Calculated properties

SbAs$_{3}$Te$_{6}$ (space group P2$_{1}$/m) by r²SCAN+D4 → shear modulus G 9 GPa, elastic modulus (E) 23 GPa
tetragonal Ba$_{2}$MgSi$_{2}$O$_{7}$ by r2SCAN → κ$_{lat}$ along the a axis at 300 K from the phonon Boltzmann equation in r2SCAN 4.10 W/mK, lattice thermal conductivity along the b axis at 300 K (BTE, r2SCAN) 4.10 W/mK, lattice thermal conductivity along the c axis at 300 K (BTE, r2SCAN) 2.69 W/mK, Λ at κ$_{cum}$/κ$_{L}$ = 0.5 (r2SCAN phonon BTE, 300 K) 44.2 nm, mean κ$_{lat}$ at 300 K with no phonon–isotope scattering (r2SCAN phonon BTE) 3.67 W/mK, fractional four-phonon contribution to the inverse lifetime of heat-carrying phonons at 300 K from Boltzmann transport theory at the r2SCAN level 5.7 %